Calculated properties

[B3LYP-D4/C-PCM] aqueous cleavage of the Ge-H bond of GeH(GeH3)2-H (a cluster model of germanium) by water (helped by H3PO4), with 3 extra water molecules treated explicitly, 1 mol L⁻¹ etchant, direct pathway involving no adduct (remark: this method missed its lab check; ωB97M-V's barriers for Ge and SiGe are far above those from measured etch rates): free energy difference at 25 °C between the two points that fix the ωB97M-V barrier (upper minus lower) = 147.7 kJ mol⁻¹
[B3LYP-D4/C-PCM] splitting of the silicon model compound SiHF2-SiH3 at the Si-Si bond by the HF2⁻ anion in water, associative pathway, 3 additional explicit waters, etchant concentration 1 mol/L (remark: this method missed its lab check): free energy difference at 25 °C between the two points that fix the ωB97M-V barrier (upper minus lower) = 82.2 kJ mol⁻¹
[B3LYP-D4/C-PCM] Si–O bond cleavage in Si(OH)3-OHf(OH)3 (hafnium silicate cluster model) by OH⁻ in aqueous solution, associative pathway, 3 additional explicit waters, etchant concentration 1 mol/L (remark: this method missed its lab check; the metal has fewer neighbors than in many solids, so may react far more easily than its film; the metal may hold too few waters; forms with a further bridge, which can be much lower, were left out): free energy difference at 25 °C between the two points that fix the ωB97M-V barrier (upper minus lower) = 91.2 kJ mol⁻¹
[B3LYP-D4/C-PCM] aqueous-phase scission of the silicon–oxygen bond in SiF3-OSiH3 (a molecular model for SiO2) by the OH⁻ ion, associative pathway, 3 additional explicit waters, etchant concentration 1 mol/L (remark: this method missed its lab check): free energy difference at 25 °C between the two points that fix the ωB97M-V barrier (upper minus lower) = 66.0 kJ mol⁻¹